transition-state theory on optB88-vdW//r²SCAN+rVV10 predicts that tetrakis(dimethylamido)hafnium adsorbed on a full inhibitor layer of pyridine (bound by pyridine → C5H4N* + ½ H2; 4.7 per nm²), less one molecule per cell, on clean W(110) surface (in-plane cell area 1.48 nm², pressure of the gas 10 Pa) (remark: not checked against measurements; with estimated vibrations) has a base-10 logarithm of the equilibrium fractional coverage of the intact adsorbate at 250 °C, without reactions of -6.1.
scalar-relativistic CCSD(T) gives the Cu + Bi system (two neutral atoms in free space) (lowest-energy state found, with respect to the isolated atoms) (remark: not checked against measurements; lacks spin-orbit coupling, which matters here) an interatomic potential at 1.8 Å of 3.478 eV, an interatomic potential at 2 Å of 0.024 eV and an interatomic potential at 2.2 Å of -1.309 eV.
LAK with a full core hole on r²SCAN geometries predicts that an O atom (neighbours Zn at 1.94 Å (which has 4 O), Zn at 2.02 Å (4 O), Zn at 2.05 Å (4 O), In at 2.14 Å (6 O)) in a-In–Ga–Zn–O with cation ratio In:Ga:Zn = 1:1:2 (quenched structure 4, no defects, broadening of 1 eV, energy axis shifted so the ZnO peak matches experiment) (remark: such values missed their lab check; a learned potential made the glass) has an oxygen K-edge XAS onset (0.25 Mb cross-section threshold) of 532.21 eV, a center of mass of the O K-edge XAS spectrum between 528 and 548 eV of 538.37 eV, an energy of the 1st of 3 peaks in the oxygen K-edge X-ray absorption spectrum of 534.1 eV, an energy of the 2nd of 3 peaks in the O K-edge XANES of 538.9 eV and an oxygen K-edge NEXAFS peak position (3rd peak out of 3) of 541.7 eV.
PBE0-D3(BJ)/SMD//B3LYP-D4 gives the aqueous cleavage of the Si-O bond of Si(CH=CH2)(OH)2-OSiH3 (a cluster model of a low-k film or a silane's monolayer) by HF with H3O⁺ (3 extra explicit H2O, [preassociated etchant] = 1 M, associative mechanism) (remark: this method missed its lab check; in ωB97M-V/SMD it lies below a neighboring minimum, so is no barrier from that side) a Gibbs free energy of TS3 (Si-O bond cleavage) relative to the separated reactants at 25 °C of 45.4 kJ/mol.
rev-vdW-DF2 gives atomic hydrogen incorporated interstitially just below the Al-terminated (100) facet of RuAl (1.4 H atoms/nm², lowest-energy site 2.15–4.3 Å below the surface) (remark: this method missed its lab check on pure metals) a dissociative absorption energy of gaseous H2 per H atom (negative for exothermic uptake) of 0.42 eV and an energy with respect to surface-adsorbed H of 0.67 eV.
optB88-vdW//rev-vdW-DF2 predicts that the surface reaction Mo(CH3)F4* + H* ⟶ MoF4* + CH4* on the Mo(110) slab (remark: the same calculation in rev-vdW-DF2 missed its lab check; only an estimate, as no saddle converged) has an activation energy Ea (reference: reactants adsorbed separately) of 1.14 eV.
HSE06-D3(BJ)//r²SCAN+rVV10 gives the reaction O-Co(C5H5)* + H2O → O-Co(OH)* + CpH (co-reactant's ligand exchange; following O-H* + CoCp2 → O-Co(C5H5)* + CpH; the grafted Co is bonded to one O and one OH of the surface) on α-cristobalite SiO2(101) with 4.9 single Si-OH groups per nm² (A = 1.63 nm² per surface cell) (remark: r2SCAN+rVV10 missed its lab check on barriers; a spin crossing wasn't calculated; the reference surface isn't in its lowest form; the reference surface relaxed to a lower form) a transition-state energy relative to the separated reactants of 0.36 eV and a reverse activation energy from the adsorbed products of 0.30 eV.
transition-state theory on ωB97M-V//r²SCAN+rVV10 with a CCSD(T) cluster correction predicts that the reaction PH3(g) + H* → PH2* + H2(g) (exchange with a surface group; the two bonds swap partners) at a surface Ge atom on H-terminated Ge(001)-(2×1) (A = 2.56 nm² per surface cell) (remark: not checked against measurements) has a log rate (base 10, s⁻¹ per free site) with the gas at 1 Torr as the initial state, at 300 °C of -16.8, a log rate (base 10, s⁻¹ per free site) with the gas at 1 Torr as the initial state, at 400 °C of -13.8, a log rate (base 10, s⁻¹ per free site) with the gas at 1 Torr as the initial state, at 500 °C of -11.5, a log₁₀ of the first-order rate constant for reaction from the adsorbed state, in s⁻¹, at 300 °C of -9.7, a log₁₀ of the first-order rate constant for reaction from the adsorbed state, in s⁻¹, at 400 °C of -6.4 and a log₁₀ of the first-order rate constant for reaction from the adsorbed state, in s⁻¹, at 500 °C of -4.0.
r²SCAN+rVV10 gives one triplet O2 molecule in phosphosilicate glass with one P to eight Si (modelled as Si32P4O74) (at one cell's bottleneck, in a ring of 6 Si, 1 P and 7 O atoms, centred 1.99 Å from the nearest atom of the undisturbed glass, closest contact O to O 2.48 Å, at the transition state) (remark: the glass is a bond-switching model; the search can miss sites where the gas takes an electron or reacts) a harmonic wavenumber ν̃ of the highest-frequency guest mode in a rigid glass matrix of 1620 cm⁻¹, a 2nd largest harmonic wavenumber of the guest species with the host immobilized of 280 cm⁻¹, a 3rd highest guest harmonic frequency in the frozen-host approximation of 270 cm⁻¹, an ω_harm of the guest (4th highest mode, fixed host) of 170 cm⁻¹ and an ω_harm of the guest (5th highest mode, fixed host) of 140 cm⁻¹.
rev-vdW-DF2 predicts that TiCpCl2 adsorbed on Si-terminated C54-TiSi2(111) precovered with 18.4 Si per nm² (in-plane cell area 1.36 nm²) (remark: the surface itself rearranges; the layer rearranges into a lower form than its reference; an adsorbed state may be short-lived; the layer is metastable) has a smallest bond length between Ti of the adsorbate and Si of the surface of 2.61 Å, a maximum Ti–C bond distance in the adsorbate of 2.40 Å, a length of the longest C-C bond within the adsorbed species of 1.43 Å and a maximum Ti–Cl bond distance in the adsorbate of 2.32 Å.
r²SCAN predicts that an H atom (neighbours Zn at 1.86 Å (which has 3 O), In at 1.93 Å (5 O), In at 2.23 Å (5 O); nearest O at 2.35 and 2.56 Å) at an O vacancy holding one H (charge 0; as H on metal; the missing O was bonded to 2 In and 2 Zn; nearest metals Zn at 1.9 Å, In at 2.1 Å, In at 2.3 Å, Zn at 2.4 Å and Ga at 2.7 Å) in amorphous In-Ga-Zn oxide (In:Ga:Zn = 2:1:2) (remark: not checked against measurements; a learned potential made the glass; it may ionize in a larger cell; this form is never the stable one in HSE06) has a ¹H isotropic hyperfine coupling constant of -3.1 MHz, an A_min(¹H) (hyperfine principal value of smallest magnitude) of -0.4 MHz, a second-strongest principal hyperfine coupling to the hydrogen-1 nucleus of -4.2 MHz and a largest-magnitude principal value of the ¹H hyperfine tensor of -4.8 MHz.
transition-state theory on HSE06-D3(BJ)//r²SCAN+rVV10 (no better than guessing on published processes) gives the initial uptake of MoCl5 after the inhibitor aniline (100 Pa; a full layer wherever it stays) on Cu2O(100) with 5.6 bridging OH per nm² (a model of copper's native oxide) versus amorphous SiO2 with 4.1 OH per nm² (precursor at 10 Pa) (remark: r2SCAN+rVV10 missed its lab check on sticking probabilities; first steps on ideal surfaces, not a film's selectivity; one patch of a glass that a learned potential made; the slab has a lower form; this approach missed its lab check on selectivity; uptake on SiO2 may be too low; uptake on oxidised Cu is rough) a log10 of the uptake rate on oxidised Cu over that on SiO2 at 250 °C of -18.3, a log10 of the uptake rate on oxidised Cu over that on SiO2 at 400 °C of -14.3 and a log10 of the uptake rate on oxidised Cu over that on SiO2 at 550 °C of -11.6.
harmonic transition-state theory on r²SCAN+rVV10//rev-vdW-DF2 predicts that CNC(CH2)NC(a) → CH2CNC(a) + CN(a) on the ruthenium (0001) surface (remark: the same calculation in rev-vdW-DF2 missed its lab check on barriers) has a log10 of the forward rate constant in s⁻¹ at 200 °C of 2.1, a log10 of the forward rate constant in s⁻¹ at 300 °C of 4.1, a log10 of the forward rate constant in s⁻¹ at 400 °C of 5.6 and a log10 of the reverse rate coefficient in s⁻¹ per surface site at 300 °C, for unit coverages of the reacting species of 3.3.
r²SCAN predicts that Ge on B's site at the intrinsic stacking fault on (111) in BN (F-43m) (charge +1) has a germanium Bader net charge at the nearest site to the fault plane of 2.21 e, a nearest-neighbor distance of Ge on the site nearest the fault plane of 1.762 Å, a Q_Bader(Ge), far from the fault of 2.20 e and a shortest bond length of Ge in the bulk-like region away from the fault of 1.755 Å.
r²SCAN predicts that an O atom (bonded to 2 In and 1 Ga; 3.97 Å from the defect) at interstitial H (charge +1; as a hydroxyl; nearest metals In at 2.5 Å, Ga at 2.7 Å, In at 2.7 Å, In at 2.8 Å and In at 3.1 Å) in a-In–Ga–Zn–O with cation ratio In:Ga:Zn = 2:1:1 (remark: not checked against measurements; a learned potential made the glass; without the cell's charged background, about 0.2 eV higher per unit of positive charge; with the core hole its sign may differ) has an initial-state O 1s core-level binding energy shift relative to the O average in the defect-free film of -0.08 eV and a ΔEB(O 1s, initial state) with respect to the same site in the defect-free cell of 0.17 eV.
GGA-PBEsol gives polar Pca2₁ ZrO2 containing Sc on 6.25% of cation sites together with compensating O-site vacancies on 1.56% of O sites ((001) layer, +2% biaxial strain, one quasi-random Zr30Sc2O63 structure, lowest polarization-inversion path found with no constraint on the path, 32 formula units) (remark: not checked against measurements; the path passes a structure below both polar states) a switching barrier Eb of 13.3 meV per formula unit.
r²SCAN+rVV10 on rescaled rev-vdW-DF2 geometries predicts that substitutional Ag at a site 1.2 Å below the Rh(110) surface (remark: the same calculation in rev-vdW-DF2 missed its lab check on pure metals) has a formation energy of substitutional Ag on the Rh site (referenced to the elemental solids) of 0.83 eV and a segregation energy relative to the equivalent site 5.2 Å below the surface (negative if this site is favored) of -0.28 eV.
r²SCAN+rVV10 predicts that the etch step (*N)ZrF3 + H2O(g) → *NH + ZrF3(OH)(g) (H2O breaking the last Zr-N back bond; once the site has reacted with 2 HF; Zr in place of the reacting Si atom; the site also has a dative bond to *NH2) on β-Si3N4(0001) with NH2 and NH coverages of 6.0 and 6.0 nm⁻² (simulation cell of 1.50 nm²) has a change in outward dipole moment per cell after the reaction step and removal of any gaseous product, relative to the surface before the step of 0.67 e Å.
r²SCAN+rVV10 predicts that a coherent epitaxial Ta film on Fe(100) (1 atomic layer) has a work function, φ of 4.91 eV, a minimum first-layer–substrate Fe distance of 2.62 Å, a Bader partial charge per atom in the first layer of 0.27 e, a layer-resolved Hirshfeld spin moment per atom of the top layer, absolute value of 0.12 μB and a d-band center (εd) of the topmost layer relative to EF of 0.66 eV.
harmonic transition-state theory on RPBE//rev-vdW-DF2 predicts that the reaction SiCl2* → SiCl* + Cl* on Ru/Si-terminated CsCl-type RuSi(110) has a log10 of the forward rate constant in s⁻¹ at 200 °C of 5.6, a log10 of the forward rate constant in s⁻¹ at 300 °C of 6.8, a log10 of the forward rate constant in s⁻¹ at 400 °C of 7.7, a log10 of the reverse rate coefficient in s⁻¹ per surface site at 300 °C, for unit coverages of the reacting species of 11.0 and a log10 of the reactive uptake coefficient per gas-surface collision at T = 300 °C of 0.0.
LAK ΔSCF on r²SCAN geometries predicts that an O atom (neighbours Ga at 1.82 Å (which has 4 O), Ga at 1.86 Å (4 O), In at 2.16 Å (4 O); 2.82 Å from the defect) at interstitial H (charge -1; as H on metal; nearest metals In at 1.7 Å, Ga at 2.5 Å, Ga at 2.6 Å, Zn at 3.2 Å and Ga at 3.3 Å) in a-In–Ga–Zn–O with cation ratio In:Ga:Zn = 2:2:1 (remark: not checked against measurements; a learned potential made the glass; usually not the lowest form at this charge; includes a lasting rearrangement of the glass; without the cell's charged background, about 0.2 eV higher per unit of positive charge) has an O 1s core-level shift (CLS) from the mean O binding energy in the pristine film of 0.01 eV.
LAK on r²SCAN geometries gives GaAs (F-43m) with Se on 6.25% of the As sites (1.4×10²¹ cm⁻³) (periodic array of neutral dopants, at the undoped r2SCAN lattice, no spin-orbit coupling) (remark: the same calculation in HSE06 missed its lab check) a computed doping-induced band gap change between the host-like band edges of -0.053 eV.
HSE06 on r²SCAN geometries gives an O atom (bonded to 4 In; 3.60 Å from the defect) at an O vacancy (charge +2; the missing O was bonded to 3 In; nearest metals In at 2.3 Å, In at 2.6 Å, In at 2.6 Å, Zn at 2.9 Å and In at 2.9 Å) in amorphous In-Ga-Zn oxide (In:Ga:Zn = 5:1:3) (remark: such values missed their lab check; a learned potential made the glass) a ¹⁷O QCC (C_Q) of 3.74 MHz.
LC-ωPBE-D3(BJ)/SMD//B3LYP-D4 predicts that the aqueous reaction HF + SiH(OH)(PH2)(SiH3) → SiF(OH)(PH2)(SiH3) + H2 (undissociated molecules at 1 mol/L in pure water, no explicit solvent) (remark: checked against only a few measurements; the continuum hydrates HF too weakly) has a Gibbs free energy of reaction at 25 °C of -108.1 kJ/mol.
LAK on r²SCAN geometries predicts that a Ga atom (bonded to 4 O; 2.79 Å from the defect) at interstitial H (charge -1; as a hydroxyl; nearest metals Ga at 2.4 Å, In at 2.5 Å, Ga at 2.8 Å, Ga at 2.9 Å and In at 3.0 Å) in a-In–Ga–Zn–O with cation ratio In:Ga:Zn = 1:2:1 (remark: such values missed their lab check; a learned potential made the glass; it may ionize in a larger cell; metals trap two of the electrons, and in HSE06 such forms are almost never as stable as charge +1; includes a lasting rearrangement of the glass; the sign means little, as η is near 1) has a ⁷¹Ga C_Q of 9.2 MHz.
r²SCAN+rVV10//rev-vdW-DF2 gives the dissociation AlH2(acac)* → AlH2* + acac* on the Al/Sc-terminated Al3Sc(111) surface (acac: acetylacetonate) (remark: the same calculation in rev-vdW-DF2 missed its lab check) a forward barrier Ea,fwd, referenced to the adsorbed reactant of 0.35 eV and an ETS relative to the gas-phase reactant of -1.53 eV.
ωB97M-V/SMD//B3LYP-D4 gives H3PO4-assisted aqueous Si–N bond hydrolysis at Si(OH)2-NH in the cyclic silicon nitride cluster model Si(OH)2NH(SiH2NH)3 (explicit solvation by 3 further H2O, 1 mol dm⁻³ etchant, by an associative mechanism) (remark: this method missed its lab check) a G_rel of the reactant complex (RC) at 25 °C, with the infinitely separated reactants set to zero of 29.8 kJ/mol, a ΔG of TS1 for Si-O bond formation at 25 °C with respect to the separate reactants of 48.4 kJ/mol, a G_rel of the 1st intermediate (adduct, T = 25 °C, referenced to separated reactants) of 36.4 kJ/mol, a G(TS2) − G(separated reactants) for H transfer at 25 °C of 57.4 kJ/mol, a Gibbs free energy of the second intermediate (adduct) relative to the separated reactants at 25 °C of 37.4 kJ/mol and a Gibbs free energy of TS3 (Si-N bond cleavage) relative to the separated reactants at 25 °C of 44.5 kJ/mol.
rev-vdW-DF2 gives one silver atom incorporated on the titanium sublattice of Al3Ti at 1.3 Å below the aluminum-terminated (110) face (Ag moves off-site on relaxation) a h_Ag above the clean-surface top atomic plane of -0.08 Å, an Ag offset from the lattice site of 1.17 Å, a shortest d(Ag–Al) of 2.69 Å, a net Bader charge of Ag of -1.07 e and a maximum host-atom displacement Δr_max of 0.21 Å.
r²SCAN predicts that Chevrel-phase Mo3Te4 (at the r2SCAN equilibrium geometry) has a product of bulk resistivity and electron mean free path for current along a, with constant mean free path of 88.7 ×10⁻¹⁶ Ω m², a ρ₀λ product along c (constant mean free path approximation) of 170 ×10⁻¹⁶ Ω m² and a ρλ product (constant mean free path, from the direction-averaged conductivity) of 106 ×10⁻¹⁶ Ω m².
a collision-limit estimate on r²SCAN-D4//PBE0-D3(BJ) gives the gas-phase reaction TeClI → TeCl + I (remark: not checked against measurements; spin-orbit coupling is treated only roughly) an upper-bound log10 k(p→∞) at 200 °C, with k in s⁻¹ of -2.1, an upper-bound log10 k(p→∞) at 300 °C, with k in s⁻¹ of 0.9 and an upper-bound log10 k(p→∞) at 400 °C, with k in s⁻¹ of 3.0.
RPBE + a Boltzmann size-effect model predicts that rock salt hafnium mononitride (Fm-3m) (grain-boundary-free, perfectly rough surfaces (p = 0), orientationally averaged) (remark: not checked against measurements; its bulk resistivity comes from a calculation that missed its lab check; the phonons aren't converged) has a resistivity at 295 K for a film thickness of 5 nm of 20.5 uOhm cm, a resistivity at 295 K for a film thickness of 10 nm of 17.1 uOhm cm, a resistivity at 295 K for a film thickness of 20 nm of 15.4 uOhm cm and a resistivity at 295 K for a film thickness of 50 nm of 14.5 uOhm cm.
r²SCAN+rVV10 predicts that an m-HfO2 (011) slab in vacuum (P21/c, 8 cation layers) (1 × (O → 2 Cl) per face per cell, cell area 37 Å²) (remark: the same calculation in HSE06 missed its lab check; the k-mesh can miss a band edge) has an ionization energy (IE) from the bulk VBM to the mean vacuum level of the two faces of 8.77 eV.